Formula, Symmetry, Functional, Volumetric mass density [g/cm^3], Signed distance to the hull of all other phases (positive above) [meV/atom], Crystal binding energy relative to isolated atoms [eV/atom], DOS at the Fermi level [per eV per atom]
Ag₇PbCr₈Zr₈S₃₂, Fmm2, r²SCAN, 4.45, 33, 4.58, 0.20